Simulation summary

amorphous In-Ga-Zn oxide (In:Ga:Zn = 1:3:6), O atom (bonded to 1 In, 1 Ga and 1 Zn at 1.83 to 2.11 Å), defect-free, quenched sample 3 by r2SCAN with semicore states (remark: such values missed their lab check; a learned potential made the glass) → NQCC C_Q for ¹⁷O 4.96 MHz
GaN (P6_3mc), ordered Al-for-Ga substitution (1 per 6 Ga sites), wurtzite structure, neutral Ga5AlN6 cell of symmetry P31m, in shear on (10-10) along [-12-10], other stresses relaxed by r²SCAN → length of the most stretched Al–N bond at 0% shear strain 1.888 Å, length of the most stretched Al–N bond at 1.4% shear strain 1.891 Å, length of the most stretched Al–N bond at 3.5% shear strain 1.896 Å, length of the most stretched Al–N bond at 7% shear strain 1.904 Å, length of the most stretched Al–N bond at 10.5% shear strain 1.912 Å, length of the most stretched Al–N bond at 14% shear strain 1.921 Å
aqueous Si-O scission with H2PO4⁻ as the etching species (Si(OH)3-OSiH3 cluster for SiO2), 3 further explicit waters, etchant at 1 mol/L, associative path by ωB97M-V/C-PCM//B3LYP-D4 (remark: this method missed its lab check; the change with temperature is unreliable) → common logarithm of the transition-state theory (TST) rate per bond per second in 1 molar etchant at 80 °C 2.8, common logarithm of the transition-state theory (TST) rate per bond per second in 1 molar etchant at 160 °C 2.6
tetragonal Hf2Si (I4/mcm), paired Hf and Si vacancies by r²SCAN (remark: not checked against measurements) → complex binding energy (energy cost of separating the pair) for Si vacancy and Hf vacancy 0.57 eV
(Mg, Zr)-codoped w-Al0.75Sc0.25N with Mg on 8.33% and Zr on 8.33% of cation sites, stress-free, one quasi-random Al28Sc12Zr4Mg4N48 cell by r²SCAN → √(C_33^D/ρ) 8.38 km/s
(Mg, Hf)-codoped w-GaN with Mg on 4.17% and Hf on 4.17% of cation sites, stress-free, one quasi-random Ga44Mg2Hf2N48 cell by r2SCAN+rVV10 → effective coordination number of N 4.0, average bond length l_av of N 1.954 Å
c-CH2CH2CHCHCH/Rh(111) by rev-vdW-DF2 → adsorbate net charge from Bader charge analysis -0.07 e, work function shift on adsorption at 1 adsorbate per 1.01 nm² -0.93 eV, highest harmonic vibrational frequency of the adsorbate 3043 cm^-1
SiIOC(CH3)(CHC(CH3)(O)) adsorbed on Si-terminated NiSi2(111) by RPBE//rev-vdW-DF2 (remark: the same calculation in rev-vdW-DF2 missed its lab check) → formation energy relative to CH4(g), H2O(g), SiH4(g), HI(g) and H2(g) 5.06 eV
elementary step Zn(C2H5)* → Zn* + C2H5* on the (111) surface of iridium by optB88-vdW//rev-vdW-DF2 (remark: the same calculation in rev-vdW-DF2 missed its lab check; no saddle, as the path falls straight to the products) → energy of the highest point on the proposed path relative to the adsorbed reactant 0.21 eV
H2S adsorbed on Si(110), with one H on each top Si atom, coverage 0.80 per nm², intact by r2SCAN+rVV10 → Q_Bader(adsorbate), net 0.00 e, adsorption-induced change in vacuum level, ΔE_vac -0.01 eV
zinc-blende GaAs, point defect O_As, charge +1 by HSE06 (partly with r2SCAN force constants) + T-matrix (remark: not checked against measurements; the defect's scattering is probably a little low; a weak resonance can come from the cell's size) → resonant frequency of phonon–defect scattering 3.6 THz
two-atom system of uncharged Ne and Re in free space, lowest electronic state found, relative to the separate atoms by scalar-relativistic LDA (remark: not checked against measurements; lacks spin-orbit coupling, which matters here) → pair interaction energy at an interatomic distance of 1.5 Å 8.644 eV, pair interaction energy at an interatomic distance of 1.6 Å 5.966 eV, pair interaction energy at an interatomic distance of 1.8 Å 2.775 eV, pair interaction energy at an interatomic distance of 2 Å 1.310 eV, pair interaction energy at an interatomic distance of 2.2 Å 0.641 eV, pair interaction energy at an interatomic distance of 2.4 Å 0.307 eV